DFT results

In3P2Sb in C222
functional: PET-MAD-S 1.6 (machine-learned potential)
longitudinal speed of sound in a polycrystal: 4.226 km/s
transverse speed of sound in a polycrystal: 2.272 km/s
elastic Debye temperature: 247.1 K

PbSbS2Br in C2/m, -1% uniaxial strain along [100]
functional: PBEsol
lattice constant a: 13.56 Å
lattice constant b: 3.990 Å
lattice constant c: 10.16 Å
density: 5.718 g/cm³
mean distance to the nearest neighbour: 2.718 Å
shortest distance from Pb to its first shell of neighbours: 2.891 Å

rocksalt LiCl in Fm-3m, biaxial ε∥ = +0.8%, (110) plane
functional: GW (G₀W₀@PBE)
calculated smallest direct gap: 9.081 eV
experiment: unstrained LiCl (rock salt, Fm-3m): band gap 9.4 eV (mostly low-temperature values)

orthorhombic MnFe2Co4Ni5 in Pmmm, +1.2% uniaxial strain parallel to [001]
functional: vdW-DF
density of states within about 0.4 eV of the Fermi level: 1.006 states/eV per atom
spin polarisation near the Fermi level: -20.50 %
largest spin moment on one atom: 2.746 μB

tetragonal ordered Hf0.5Ti0.5O2 in P-4m2
functional: LDA
volume: 10.0 Å³ per atom

Bi2Ru2O7 in Fd-3m
functional: r²SCAN
lattice constant a: 10.29 Å
density: 8.914 g/cm³
mean distance to the nearest neighbour: 2.056 Å
experiment: a = 10.29 Å (pyrochlore, powder, Bi- and O-deficient, refined occupancies Bi 0.934, O2 0.87, XRD Rietveld refinement)

cubic Na6CdBr8 in Fm-3m
functional: LDA
electron effective mass: 0.36 electron masses

orthorhombic CaCoB3O7 in Cmme
functional: PBE+U
formation energy: -2.69 eV per atom